Calculated properties

## an O vacancy with added 2 H near the interface of monoclinic HfO2(001) on amorphous SiO2, 2.0 Å into the amorphous SiO2 from interface 1
TASK results
remark: one site in one model; one charge is only metastable; the passivant doesn't stay bonded at the defect; the same calculation in HSE06 missed its lab check
transition level above valence band of monoclinic HfO2 (+3/+2): -0.07 eV